First-principles data

RuBi4I2 (space group I4/m, No. 87); an optimally tuned hybrid (PBE-based); SR exact-exchange weight from optimal tuning: 6.2 %; position variance ⟨r²⟩ − ⟨r⟩² of the tuning Wannier function: 4.30 Å²
Hf3TcCl2 (space group P4mm, No. 99); rev-vdW-DF2; net magnetization: 0.00 μ_B/atom
NaSrSb (space group Pnma, No. 62); G0W0@r2SCAN; G0W0-corrected r2SCAN minimum direct band gap: 2.19 eV; Eg,dir − Eg (G0W0 on r2SCAN): 0.03 eV
AcAgSn (space group P6_3/mmc, No. 194); DFT-r2SCAN; calculated Eg: 0.00 eV
NaBe2P2 (space group P-3m1, No. 164); PBEsol with the coupling to phonons; linear specific heat coefficient: 6.06 mJ/(mol K²)
CaPt2 (space group P6_3/mmc, No. 194); DFT-r2SCAN; formation enthalpy: -0.96 eV atom⁻¹
CsTlBr2 (space group Amm2); r2SCAN+rVV10; ρ_calc: 5.40 g/cc; energy above the convex hull of competing phases: 42 meV atom⁻¹; crystal binding energy relative to isolated atoms: 2.99 eV atom⁻¹
Cs2AuCl (space group P4/mmm, No. 123); DFT-HSE06; calculated Eg: 1.89 eV